Compound	Symmetry	Method	Cell volume per atom [Å3/atom]
monoclinic ordered Zr₀.₅Ti₀.₅Te₃	Pm	HSE06+D3(BJ)	25.8
MnOsAl	P4/nmm	DFT (PBEsol)	12.4